amorphous InGaZnO4, Ga atom (bonded to 4 O; 3.70 Å from the defect) at interstitial H (charge -1; as H on metal; nearest metals In at 1.9 Å, In at 1.9 Å, Ga at 2.8 Å, Ga at 2.8 Å and Zn at 3.2 Å) by HSE06 on r2SCAN geometries (remark: such values missed their lab check; a learned potential made the glass; usually not the lowest form at this charge; includes a lasting rearrangement of the glass) -> C_Q(⁷¹Ga) 10.7 MHz
a-InGaZnO (In:Ga:Zn = 3:1:1), Ga atom (bonded to 4 O at 1.82 to 1.90 Å), defect-free, melt-quenched sample 3 by r²SCAN (remark: such values missed their lab check; a learned potential made the glass) -> C_Q(⁷¹Ga) 30.0 MHz, EFG asymmetry parameter η 0.10
a-InGaO (In:Ga = 1:5), Ga atom (bonded to 5 O; to 4 O without the defect; 2.44 Å from the defect) at an O vacancy (charge +2; the missing O was bonded to 3 Ga; nearest metals Ga at 1.7 Å, Ga at 2.1 Å, Ga at 2.2 Å, Ga at 2.4 Å and Ga at 3.2 Å) by r²SCAN (remark: such values missed their lab check; a learned potential made the glass) -> C_Q(⁷¹Ga) -9.1 MHz, EFG asymmetry parameter η 0.46
a-InGaZnO (In:Ga:Zn = 4:1:1), Ga atom (bonded to 4 O; 3.29 Å from the defect) at interstitial H (charge -1; as H on metal; nearest metals In at 1.8 Å, In at 1.9 Å, Zn at 3.1 Å, In at 3.3 Å and Ga at 3.3 Å) by LAK on r2SCAN geometries (remark: such values missed their lab check; a learned potential made the glass; usually not the lowest form at this charge) -> C_Q(⁷¹Ga) -11.1 MHz
a-InGaZnO (In:Ga:Zn = 2:1:2), Ga atom (bonded to 5 O; 3.69 Å from the defect) at interstitial H (charge -1; as H on metal; nearest metals Zn at 1.5 Å, Zn at 1.9 Å, Zn at 2.3 Å, In at 2.7 Å and Zn at 3.3 Å) by HSE06 on r2SCAN geometries (remark: such values missed their lab check; a learned potential made the glass; usually not the lowest form at this charge; includes a lasting rearrangement of the glass) -> C_Q(⁷¹Ga) -12.1 MHz
a-InGaZnO (In:Ga:Zn = 2:1:1), Ga atom (bonded to 4 O; 2.35 Å from the defect) at interstitial H (charge -1; as H on metal; nearest metals In at 1.8 Å, Ga at 2.4 Å, In at 2.6 Å, In at 3.2 Å and Zn at 3.4 Å) by LAK on r2SCAN geometries (remark: such values missed their lab check; a learned potential made the glass; usually not the lowest form at this charge; includes a lasting rearrangement of the glass) -> C_Q(⁷¹Ga) -14.2 MHz
amorphous In-Ga-Zn oxide (In:Ga:Zn = 10:1:1), Ga atom (bonded to 4 O at 1.81 to 1.88 Å), defect-free, quenched sample 4 by LAK on r2SCAN geometries (remark: such values missed their lab check; a learned potential made the glass) -> C_Q(⁷¹Ga) 14.3 MHz
amorphous In-Ga-Zn oxide (In:Ga:Zn = 3:1:2), Ga atom (bonded to 5 O at 1.81 to 2.06 Å), defect-free, quenched sample 7 by r²SCAN (remark: such values missed their lab check; a learned potential made the glass) -> C_Q(⁷¹Ga) -13.0 MHz, EFG asymmetry parameter η 0.58
a-GaZnO (Ga:Zn = 2:1), Ga atom (bonded to 5 O; to 4 O without the defect; 3.07 Å from the defect) at an O vacancy holding one H (charge +1; as H on metal; the missing O was bonded to 2 Ga and 1 Zn; nearest metals Ga at 1.8 Å, Zn at 2.0 Å, Ga at 2.5 Å, Zn at 3.1 Å and Ga at 3.3 Å) by LAK on r2SCAN geometries (remark: such values missed their lab check; a learned potential made the glass) -> C_Q(⁷¹Ga) 13.6 MHz
a-InGaZnO (In:Ga:Zn = 1:3:2), Ga atom (bonded to 4 O; 2.50 Å from the defect) at interstitial H (charge +1; as a hydroxyl; nearest metals Zn at 2.5 Å, In at 2.5 Å, Ga at 2.5 Å, Zn at 2.6 Å and In at 2.7 Å) by r²SCAN (remark: such values missed their lab check; a learned potential made the glass) -> C_Q(⁷¹Ga) 15.1 MHz, EFG asymmetry parameter η 0.65
a-Ga$_2$O$_3$, Ga atom (bonded to 4 O; 2.85 Å from the defect) at an O vacancy holding two H (charge 0; as two H on metals; the missing O was bonded to 4 Ga; nearest metals Ga at 1.8 Å, Ga at 2.1 Å, Ga at 2.2 Å, Ga at 2.3 Å and Ga at 3.2 Å) by r²SCAN (remark: such values missed their lab check; a learned potential made the glass) -> C_Q(⁷¹Ga) -20.6 MHz, EFG asymmetry parameter η 0.28
a-InGaZnO (In:Ga:Zn = 1:4:1), Ga atom (bonded to 5 O; to 6 O without the defect; 2.25 Å from the defect) at an O vacancy (charge 0; the missing O was bonded to 3 Ga; nearest metals Ga at 1.5 Å, Ga at 1.7 Å, Ga at 2.3 Å, Ga at 3.1 Å and Zn at 3.1 Å) by r²SCAN (remark: such values missed their lab check; a learned potential made the glass) -> C_Q(⁷¹Ga) -25.8 MHz, EFG asymmetry parameter η 0.41
a-InGaZnO (In:Ga:Zn = 4:2:3), Ga atom (bonded to 4 O; 3.29 Å from the defect) at an O vacancy holding one H (charge -1; as H on metal; the missing O was bonded to 2 In and 2 Ga; nearest metals In at 1.5 Å, Zn at 1.7 Å, In at 2.3 Å, Ga at 2.8 Å and Ga at 3.7 Å) by r²SCAN (remark: such values missed their lab check; a learned potential made the glass; metals trap two of the electrons, and in HSE06 such forms are almost never as stable as charge +1) -> C_Q(⁷¹Ga) -5.7 MHz, EFG asymmetry parameter η 0.70
a-GaZnO (Ga:Zn = 5:1), Ga atom (bonded to 5 O; 3.88 Å from the defect) at an O vacancy (charge +2; the missing O was bonded to 2 Ga and 2 Zn; nearest metals Ga at 2.2 Å, Ga at 2.4 Å, Zn at 2.5 Å, Zn at 2.7 Å and Ga at 3.0 Å) by HSE06 on r2SCAN geometries (remark: such values missed their lab check; a learned potential made the glass; includes a lasting rearrangement of the glass) -> C_Q(⁷¹Ga) 4.7 MHz
a-InGaZnO (In:Ga:Zn = 1:2:1), Ga atom (with a share of the trapped electrons; neighbours O at 1.83, 1.90 and 1.91 Å; nearest metal In at 2.64 Å; 2.0 Å from the defect) at an O vacancy (charge 0; the missing O was bonded to 3 In and 1 Ga; nearest metals In at 1.3 Å, Ga at 2.0 Å, In at 2.4 Å, In at 2.5 Å and Zn at 3.1 Å) by LAK on r2SCAN geometries (remark: such values missed their lab check; a learned potential made the glass) -> C_Q(⁷¹Ga) 19.3 MHz, EFG asymmetry parameter η 0.26
a-InGaZnO (In:Ga:Zn = 1:1:2), Ga atom (bonded to 4 O at 1.81 to 1.89 Å), defect-free, melt-quenched sample 4 by r²SCAN (remark: such values missed their lab check; a learned potential made the glass) -> C_Q(⁷¹Ga) 20.4 MHz, EFG asymmetry parameter η 0.78